Q: What does transition-state theory on RPBE//r2SCAN+rVV10 give for the etch step (*Si)2(*SiH)GeF + HF(g) → (*Si)2GeF2 + *SiH2 (HF breaking the Ge-Si dimer bond; Ge in place of the reacting Si atom) on Si(100)-(2×1) slab fully H-capped at the dimers, one H per dimer atom (in-plane supercell area: 1.18 nm2) (remark: r2SCAN+rVV10 missed its lab check on barriers)?
A: The log10 r (r in s⁻¹ per free site) from the gas phase at 1 Torr, 25 °C is -19.6, the log10 r (r in s⁻¹ per free site) from the gas phase at 1 Torr, 250 °C is -9.8, the log10 r (r in s⁻¹ per free site) from the gas phase at 1 Torr, 600 °C is -4.5 and the base-10 logarithm of the forward rate constant in s⁻¹ at 25 °C, with the adsorbed state as the initial state is -12.1.